Computed values

- gaseous MoO2(NMe2)2⁺, doublet, cation of: bis(dimethylamido)dioxomolybdenum: ωB97X-D3(BJ) O-Mo-O angle 115 degrees